crystal, symmetry, functional, surface energy [J/m²]
BiAlMg14(0001), "P-6m2, No. 187", DFT (r2SCAN), 0.48